{"compound": "Be2 La1", "space_group": "#191", "method": "PBE", "formation energy [eV per atom]": 0.25}
{"compound": "Mg2 N2 Zn1", "space_group": "#12", "method": "HSE06", "formation energy [eV per atom]": -0.48}
{"compound": "Ca1 Ir1", "space_group": "#221", "method": "PBE", "formation energy [eV per atom]": -0.01}
{"compound": "Cs1 Ga1 S3", "space_group": "#14", "method": "r2SCAN+rVV10", "formation energy [eV per atom]": -1.01}
{"compound": "UAsTe", "space_group": "I4/mmm", "method": "r²SCAN", "formation energy [eV per atom]": -1.01}
{"compound": "K3Nb2W2O12", "space_group": "P-4m2", "method": "PBE", "formation energy [eV per atom]": -2.35}
{"compound": "Cl1 Li1 O4", "space_group": "#63", "method": "r2SCAN+rVV10", "formation energy [eV per atom]": -0.71, "measured": "Cl1 Li1 O4 (Pnma): formation enthalpy = -381 kJ/mol (298.15 K)"}
{"compound": "BiGaO3", "space_group": "R3c", "method": "r2SCAN+rVV10", "formation energy [eV per atom]": -1.73}
{"compound": "Sr4AgPSe2", "space_group": "Cmcm", "system": "no spin", "method": "r²SCAN", "formation energy [eV per atom]": -1.55}
{"compound": "In2AlBr6", "space_group": "P-4", "method": "r2SCAN+rVV10", "formation energy [eV per atom]": -1.03}
{"compound": "PI3", "space_group": "P63", "method": "optB86b-vdW", "formation energy [eV per atom]": -0.03, "measured": "formation enthalpy = -10.9 kcal/mol (hexagonal, 298 K)"}
{"compound": "Ba1 Bi2 O6 Sr1", "space_group": "#8", "method": "HSE06", "formation energy [eV per atom]": -1.77}
{"compound": "C3 Nb2 V2", "space_group": "#166", "method": "r²SCAN", "formation energy [eV per atom]": -0.59}
{"compound": "CaIn2Te4", "space_group": "I-42m", "method": "r²SCAN", "formation energy [eV per atom]": -0.78}
{"compound": "Fe5 Si2 V1", "space_group": "#123", "method": "r²SCAN", "formation energy [eV per atom]": -0.27}
{"compound": "As1 Co2 O6", "space_group": "#58", "method": "r2SCAN+U", "formation energy [eV per atom]": -1.14}
{"compound": "double perovskite Ba2CdWO6", "method": "HSE06", "formation energy [eV per atom]": -2.42}
{"compound": "CaThNi4", "space_group": "F-43m", "method": "r²SCAN", "formation energy [eV per atom]": -0.26}
{"compound": "Sr3Lu9O15N", "space_group": "Pm", "method": "HSE06", "formation energy [eV per atom]": -3.32}
{"compound": "Ge1 Pt1 Zr1", "space_group": "#216", "method": "PBE", "formation energy [eV per atom]": -1.01}
{"compound": "HgCl", "space_group": "P21/c", "method": "r2SCAN+rVV10", "formation energy [eV per atom]": -0.71, "measured": "HgCl (tetragonal, I4/mmm): formation enthalpy = -132.6 kJ/mol, or -0.6872 eV/atom (298 K)"}
{"compound": "ThMnNi4", "space_group": "F-43m", "method": "r²SCAN", "formation energy [eV per atom]": -0.33}
{"compound": "Ba1 Ge1 O1 S2", "space_group": "#19", "method": "r2SCAN+rVV10", "formation energy [eV per atom]": -1.79}
{"compound": "Br2 Se3", "space_group": "#12", "method": "r2SCAN+D4", "formation energy [eV per atom]": 0.03}
{"compound": "As2 S1 Sn1", "space_group": "#31", "method": "vdW-DF-cx", "formation energy [eV per atom]": -0.24}
{"compound": "Cs3 F2 O6 Tl1 V2", "space_group": "#8", "system": "non-spin-polarized", "method": "r2SCAN+rVV10", "formation energy [eV per atom]": -2.53}
{"compound": "Cs2 F6 Hg1 Mg1", "space_group": "#166", "method": "HSEsol", "formation energy [eV per atom]": -2.73}
{"compound": "LiFe2Cl5", "space_group": "I41/amd", "method": "r2SCAN+U+rVV10", "formation energy [eV per atom]": -1.31}
{"compound": "Al1 Ir3 Y2", "space_group": "#166", "method": "r²SCAN", "formation energy [eV per atom]": -0.98}
{"compound": "Co2 H1 Ni7", "space_group": "#162", "method": "r²SCAN", "formation energy [eV per atom]": 0.02}
{"compound": "rock-salt VC", "space_group": "Fm-3m", "method": "r2SCAN+rVV10", "formation energy [eV per atom]": -0.56, "measured": "formation enthalpy = -105.1 kJ/mol (B1, 298 K)"}
{"compound": "R-MnO2", "method": "r²SCAN", "formation energy [eV per atom]": -2.00, "measured": "formation enthalpy = -520.1 kJ/mol (orthorhombic, 298 K)"}